First-principles data

compound	space group	method	remark	result
AlPtCoSc	F4̄3m	r2SCAN	-	formation energy from the elements -0.90 eV per atom
NbLi₂O₃	C2/m	r2SCAN	-	NN Nb–O separation 1.97 angstrom; NN Li–O separation 2.03 angstrom
RbZn4Sb3O12	R3	HSE06	-	computed electronic band gap 3.65 eV
Sc5CoIr4	P4/mmm	r2SCAN	-	mean Bader charge on scandium atoms 1.59 e; mean Bader charge on cobalt atoms -1.26 e; mean Bader charge on iridium atoms -1.68 e
Ag₄Sr₃Ba₃	Amm2	r2SCAN	metallic, and in good metals electrons carry most of the heat	bulk/shear modulus ratio 2.11; vl 2.69 km s⁻¹; transverse acoustic velocity 1.45 km s⁻¹; mean acoustic wave velocity 1.62 km s⁻¹; Debye characteristic temperature 144 K; κ_min 0.28 W m-1 K-1
EuNi6S8	R-3	r2SCAN	metallic, and in good metals electrons carry most of the heat	bulk/shear modulus ratio 2.27; vl 4.46 km s⁻¹; transverse acoustic velocity 2.35 km s⁻¹; mean acoustic wave velocity 2.63 km s⁻¹; Debye characteristic temperature 307 K; κ_min 0.79 W m-1 K-1
TiAuF₆	C2/m	r²SCAN+U+rVV10	-	effective mass of electrons 17.00 mₑ
CoNaCs₂F₆	C2/m	HSE06	-	computed minimum direct energy gap 4.06 eV
ZrY₃Rb₃Te₈	R3̄m	r²SCAN+rVV10	-	atomic volume 38.1 Å3/atom
YbHgO2	R-3m	r2SCAN	-	NN Yb–O separation 2.25 angstrom; NN Hg–O separation 2.27 angstrom
calcium tellurate	I4₁/a	r2SCAN	-	effective mass of holes in the a–b plane 4.8 mₑ; hole effective mass along c 22 mₑ
Gd3PuB24	P4/mmm	r2SCAN	-	gadolinium 5d occupation number per atom 1.6; band center ε_5d − EF of occupied Gd states -4.82 eV; gadolinium 4f occupation number per atom 7.1; band center ε_4f − EF of occupied Gd states -6.35 eV; plutonium 6d occupation number per atom 1.6; band center ε_6d − EF of occupied Pu states -5.74 eV